Computed values

Within HSE06 ΔSCF on r²SCAN+rVV10 geometries, a Hf atom (in C4H13HfN2O; bonded to 2 N and O, and to 2 O of the surface) of the adsorbed product of the step O-Hf(NMe2)3* + H2O → O-Hf(NMe2)2(OH)* + HNMe2 (earlier: Hf(NMe2)4 binds at O-H and loses NMe2 as HNMe2) on amorphous HfO2 with 6.7 OH per nm² (coverage 0.84 per nm²) (remark: not checked against measurements; one small patch, and a learned potential made the glass; the product may have lower forms; less sure for a transition metal in a compound) is found to have a ΔE_b(Hf 4f7/2) with respect to Hf with 4 N nearest neighbors in gaseous Hf[N(CH3)2]4 of 0.11 eV.